DFT results

Crystal, Space group, Case, Functional, Remark, Result
H loss from BHN(C(CH3)(NCH3))(CH3)* to give BN(C(CH3)(NCH3))(CH3)* + H* on the Ru(10-15) facet, -, -, rev-vdW-DF2, -, length of the breaking B-H bond in the transition state 1.72 Å; TS imaginary mode frequency with a frozen slab (absolute value) 287 cm-1; transition-state net Bader charge of the adsorbate -0.41 e; ZPE correction to the forward barrier -0.06 eV
amorphous InGaZnO4 film surface with an areal OH density of 6.9/nm², -, "reaction HfCl4 → HfCl3* + Cl* at a full inhibitor layer of (dimethylamino)trimethylsilane (bound by SiMe3(NMe2) + H* → SiC3H9* + C2H7N; 3.4 per nm²), less one molecule per cell,, simulation cell cross-section 1.16 nm²", HSE06-D3(BJ)//r2SCAN+rVV10, not checked against measurements; one patch of a glass that a learned potential made; the slab has a lower form, reaction energy from the separated reactants to the adsorbed products -2.16 eV
magnesium–strontium neutral-atom pair in isolation, -, "head-on impact, CM-frame energies, lowest electronic state obtained", scalar-relativistic Hartree-Fock, not checked against measurements, apsis of the collision at 1 eV 2.990 Å; apsis of the collision at 3 eV 2.359 Å; apsis of the collision at 10 eV 1.759 Å; apsis of the collision at 30 eV 1.371 Å; apsis of the collision at 100 eV 1.002 Å; apsis of the collision at 300 eV 0.719 Å
"Mg/Ti co-doped zinc-blende GaN (25% Mg and 25% Ti, as fractions of cation sites)", -, "stress-free, Ga24Mg12Ti12N48 SQS supercell, one configuration", r2SCAN meta-GGA, not checked against measurements, lattice parameter a 4.574 Å
gas-phase reaction CH3C(O)OH + SiF(OSiH3)3 → HF + Si(OSiH3)3(OC(O)(CH3)), -, second reactant: a molecular model of a fluoride; surface modeled: silica, transition-state theory with Eckart tunneling on ωB97M-V//ωB97X-D3(BJ), not checked against measurements, common logarithm of the limiting high-pressure reaction probability per collision at 100 °C -13.6; common logarithm of the limiting high-pressure reaction probability per collision at 200 °C -12.2; common logarithm of the limiting high-pressure reaction probability per collision at 300 °C -11.2; common logarithm of the limiting high-pressure reaction probability per collision at 400 °C -10.5
O vacancy near the interface of monoclinic-phase HfO2(001) on an amorphous SiO2 layer, -, "2.5 Å into the monoclinic HfO2 from interface 1, total charge +2, reaction: H in the O vacancy + H on a nearby anion → the vacancy + H2", r2SCAN + transition-state theory with a kT/h prefactor, one path at one site in one model; not checked against measurements, "common logarithm of the forward rate coefficient in s⁻¹, with zero-point correction, at 125 °C 1.0; common logarithm of the forward rate coefficient in s⁻¹, with zero-point correction, at 400 °C 6.1; log10(k_reverse [s⁻¹]) at 125 °C, incl. ZPE 5.7; log10(k_reverse [s⁻¹]) at 400 °C, incl. ZPE 8.9"
gaseous BH(NMe3), -, name: hydrido(trimethylamine)boron, ωB97X-D3(BJ), a ground state's spin is unsure, zero-point energy E_ZP 3.629 eV
amorphous HfO2 film surface with an areal OH density of 6.7/nm², -, "H2O adsorbed on a full inhibitor layer of (diethylamino)trimethylsilane (bound by SiMe3(NEt2) + H* → SiC3H9* + C4H11N; 2.5 per nm²), simulation cell cross-section 1.19 nm²", transition-state theory on r2SCAN+rVV10, this method missed its lab check on layers' densities and losses; one patch of a glass that a learned potential made, "activation energy of non-dissociative desorption at 250 °C (Arrhenius) 0.71 eV; log10 of the prefactor of molecular desorption in s⁻¹ at 250 °C 15.9; log10[k_des,mol (s⁻¹)] at 150 °C 7.5; log10[k_des,mol (s⁻¹)] at 250 °C 9.1; log10[k_des,mol (s⁻¹)] at 350 °C 10.2; log10[k_des,mol (s⁻¹)] at 450 °C 10.9"
elementary step RhCl(CO)2* → Rh(CO)2* + Cl* on H-covered Rh(111) with 6.0 preadsorbed H atoms per nm², -, cell cross-section 1.01 nm^2, optB88-vdW//rev-vdW-DF2, the same calculation in rev-vdW-DF2 missed its lab check on clean surfaces' barriers, "barrier height from the adsorbed reactant to the transition state 0.09 eV; transition-state energy relative to the gas-phase reactant -3.25 eV; E_TS(covered) − E_TS(clean), both relative to the gas phase 0.05 eV"
amorphous indium gallium zinc oxide with an atomic ratio of In:Ga:Zn = 10:1:1, -, "In atom (bonded to 5 O; 3.63 Å from the defect) at an O vacancy holding one H (charge +1; as H on metal; the missing O was bonded to 3 In; nearest metals In at 2.1 Å, In at 2.2 Å, In at 2.3 Å, In at 3.5 Å and In at 3.8 Å)", LAK on r2SCAN geometries, "such values missed their lab check, which had only other elements; a learned potential made the glass", ¹¹⁵In C_Q -142 MHz
the gas-phase dissociative ionization e⁻ + Ru(CO)2(CNMe) → Ru(CO)2⁺ + CNMe + 2 e⁻, -, CNMe: methyl isocyanide, B2GP-PLYP-D3(BJ)//ωB97X-D3(BJ), not checked against measurements, thermodynamic energy threshold E_thr at 0 K 9.84 eV
iron–technetium neutral-atom pair in isolation, -, "lowest state found, E(AB) − E(A) − E(B)", scalar-relativistic MP2, "not checked against measurements; less sure, as one determinant describes the pair poorly", interaction potential at an internuclear distance of 2 Å -0.090 eV
pristine TiN (100) facet, -, "Si atom (bonded to 2 N and 2 C) of intact adsorbed SiMe2(NMe2)2, coverage = 0.86/nm2", r2SCAN on r2SCAN+rVV10 geometries, -, ground-state QTAIM charge of Si 2.90 e
the reaction MoI4* + Si* → MoI3* + SiI* on Si-terminated Mo5Si3(110), -, -, harmonic transition-state theory on optB88-vdW//rev-vdW-DF2, the same calculation in rev-vdW-DF2 missed its lab check on barriers, "log10 of the forward rate constant in s⁻¹ at 200 °C, per site at unit coverages 8.4; log10 of the forward rate constant in s⁻¹ at 300 °C, per site at unit coverages 9.2; log10 of the forward rate constant in s⁻¹ at 400 °C, per site at unit coverages 9.8; base-10 logarithm of the per-site reverse rate constant in s⁻¹ at 300 °C and unit coverages -7.0"
transition state of the gas-phase abstraction Ir(EtCp)(cod) + CH3 → Ir(cyclo[CH2CH2CHCHCH2CHCHCH])(EtCp) + CH4, -, "doublet path; cod: 1,5-cyclooctadiene", ωB97X-D3(BJ), -, interatomic distance R(C-H) of the cleaving bond 1.28 Å; Mayer bond order for the C-H bond being cleaved 0.54; incipient C–H bond distance 1.44 Å; MBO of the forming C–H bond 0.49
aqueous-phase reaction of H3PO4 with SiH2(SiH3)-SiH3 (Si cluster model) that breaks the Si-Si bond, -, "microsolvated by 3 additional H2O, c(etchant) = 1 mol/L, direct path without an adduct", ωB97M-V/SMD//B3LYP-D4, this method missed its lab check, gas-phase electronic energy term in the Gibbs free energy barrier ΔG‡ at 25 °C 53.2 kJ/mol; continuum solvation contribution to ΔG‡ at 25 °C 27.8 kJ/mol; zero-point energy contribution to the Gibbs free energy of activation at 25 °C -2.5 kJ/mol; thermal enthalpy term in the activation free energy at 25 °C -2.2 kJ/mol; entropy correction (-TΔS) to the Gibbs activation energy at 25 °C 57.2 kJ/mol
polar orthorhombic (Pca21) HfO2 with La on 6.25% of the cation sites and Mo on 3.12% of the cation sites, -, "stress-free, one quasi-random Hf29La2MoO64 cell, single domain, axis 1 the long one and 3 along the polarization as counted from fluorite", r2SCAN+rVV10, not checked against measurements, "piezoelectric coefficient d33 -2.6 pm/V; piezoelectric coefficient d31 -5.1 pm/V; piezoelectric coefficient d32 -1.7 pm/V; piezoelectric coefficient d15 -3.3 pm/V; piezoelectric coefficient d24 7.3 pm/V; effective piezoelectric coefficient d33,f of a clamped film along c -4.55 pm/V"
β-Si3N4, P63/m, "Y on Si's site, net spin 1 μB at charge 0 and 0 μB at charge -1", r2SCAN meta-GGA, such values missed their lab check, "effective phonon energy ħΩ in charge state 0, along the 0/-1 configuration coordinate 50 meV; Franck–Condon shift d_FC in charge state -1, from the geometry of charge state 0 0.61 eV; S_HR in charge state -1, from the geometry of charge state 0 7.5; effective phonon energy ħΩ in charge state -1, along the 0/-1 configuration coordinate 68 meV; PL FWHM (0 K, electron capture, initial charge 0) 0.59 eV"
the asymmetric 61.9° grain boundary (1 -5 5)/(-7 -1 1) (Σ17) in fluorite NiSi2, -, -, PBEsol + Landauer transport, the same calculation in r2SCAN missed its lab check on pure metals' clean boundaries; may not be converged, AR 3.10 fΩ m²; mean electron reflection probability for incidence from the (1 -5 5) grain 64.5 %; mean electron reflection probability for incidence from the (-7 -1 1) grain 63.1 %; Landauer conductance per unit area 0.2058 ×10¹⁵ S/m²
NiAl, Pm-3m, "unsupported (110) film with a thickness of 3.04 nm, made, 15-atomic-layer film with current flowing along [1-10] at 300 K", r2SCAN meta-GGA, not checked against measurements, Sharvin conductance per unit width 35.0 G₀/nm; ballistic conductance per unit area 0.894 ×10¹⁵ S/m²; ballistic G/A as a fraction of the bulk value 0.870; conductivity normalised by its bulk value at the same constant τ 0.775
gaseous RuBr4, -, name: ruthenium tetrabromide, ωB97M-V without VV10//ωB97X-D3(BJ), -, μ_tot 0.00 D
"Mg and Si co-doped wurtzite GaN (8.33% and 8.33% of cation sites, respectively)", -, "(0001) layer biaxially strained by -2%, one Ga40Mg4Si4N48 quasirandom cell, no configurational averaging", r2SCAN+rVV10, the same calculation in HSE06 missed its lab check, calculated electronic band gap (counting any defect levels) 2.3 eV
non-crystalline SiCN hydrogenated to 39 at.% H (cell formula Si36N22C28H54), -, "reaction Si-N + HF → Si-F + H-N of one molecule with one Si-N bond, mean from a sample of 3 typical bonds", PBE0-D3(BJ) on r2SCAN+rVV10 geometries, the same calculation in r2SCAN+rVV10 missed its lab check on reaction energies; the glass is a bond-switching model; at some sites the attacked bond doesn't fully break, overall reaction energy from the free gas molecule and guest-free glass to the product (negative if downhill) -0.11 eV
"V_O defect in amorphous Ga-Zn oxide, Ga/Zn = 1/2", -, sample average, HSE06 (relaxed in HSE06) + transition-state theory with r2SCAN prefactors, a learned potential made the glass; not checked against measurements, "log10 D_eff [cm²/s] (T = 100 °C, E_F = CBM, trapping at q = 0) -26.0; log10 D_eff [cm²/s] (T = 200 °C, E_F = CBM, trapping at q = 0) -20.5; log10 D_eff [cm²/s] (T = 300 °C, E_F = CBM, trapping at q = 0) -17.0; log10 D_eff [cm²/s] (T = 400 °C, E_F = CBM, trapping at q = 0) -14.5"
La-doped wurtzite Al0.67Sc0.33N with La on 16.7% of cation sites, -, "(0001) layer biaxially strained by -3%, one Al24Sc16La8N48 quasirandom cell, no configurational averaging", r2SCAN+rVV10, -, "cell volume per cation 25.43 Å3; lattice constant ratio (c/a) 1.613; mean wurtzite internal parameter u 0.3850; σ_∥ (mean in-plane stress, tensile positive) -5.9 GPa"
gas-phase reaction Fe(vtms)(CO)4 → Fe(vtms)(CO)3 + CO, -, vtms: vinyltrimethylsilane, ωB97M(2)//PBE0-D3(BJ), this method missed its lab check; a ground state's spin is unsure, bond strength as the dissociation enthalpy at T = 298 K 156.7 kJ/mol
AlH(CH2CHCH2)* dissociation into AlH* and CH2CHCH2* on the Al/Ir-terminated IrAl(110) surface, -, -, harmonic transition-state theory on RPBE//rev-vdW-DF2, -, log10 k_fwd (s⁻¹) at 200 °C 6.7; log10 k_fwd (s⁻¹) at 300 °C 7.8; log10 k_fwd (s⁻¹) at 400 °C 8.5; base-10 logarithm of the per-site reverse rate constant in s⁻¹ at 300 °C and unit coverages 5.1
the aqueous cleavage of the Ti-N bond of Ti(OOH)(OH)2-NHTi(OH)3 (a cluster model of titanium nitride in peroxide) by HF with H3O⁺, -, "3 further explicit waters, etchant at 1 mol/L, its parts already together, an alternative to the lowest path found, a path on which the metal first binds the new group", ωB97M-V/SMD//B3LYP-D4, "this method missed its lab check; rough, as a constrained structure stands in for a saddle; the metal has fewer neighbors than in many solids, so may react far more easily than its film; the metal may hold too few waters; ωB97M-V's barriers on metals are below measured ones; forms with a further bridge, which can be much lower, were left out", "effective activation Gibbs energy at 25 °C (maximum rise above the lowest preceding minimum, reactants included) 28.4 kJ/mol"
(111) face of germanium capped with hydrogen atoms, -, "reaction SiH2Cl2(g) + H* → SiH2Cl* + HCl(g) (exchange with a surface group; the two bonds swap partners) at a surface Ge atom, periodic surface cell, 1.25 nm²", ωB97M-V//r2SCAN+rVV10, not checked against measurements, "activation energy with respect to the adsorbed reactant 2.20 eV; ΔE_TS with reactants at infinite separation as reference 1.92 eV; ΔE‡_rev (adsorbed products) 1.63 eV; energetic span of the reaction path, desorption included (largest rise from any state to a later one) 2.20 eV"
gas-phase dissociation tBu-dad → (CH3)2CNCHCHNC(CH3)3 + CH3, -, "parent molecule: 1,4-di-tert-butyl-1,4-diazabutadiene", B2GP-PLYP-D3(BJ)//ωB97X-D3(BJ), not checked against measurements; spin-contaminated, "bond strength (BDE, 0 K) 2.88 eV"
gas-phase reaction SiHF3 → SiF3 + H, -, -, a collision-limit estimate on r2SCAN-D4//PBE0-D3(BJ) with Lindemann falloff, not checked against measurements, "log10(k_max / s⁻¹) at 300 °C in 100 Pa N2, with k_max an upper bound on the rate constant -21.0"
Be-doped wurtzite ZnO with Be on 25% of cation sites, -, "(0001) layer biaxially strained by -2%, one Zn36Be12O48 quasirandom cell, no configurational averaging", r2SCAN meta-GGA, the same calculation in r2SCAN+rVV10 missed its lab check, ε_∞ perpendicular to c 3.81; ε_zz^∞ (z ∥ c) 3.97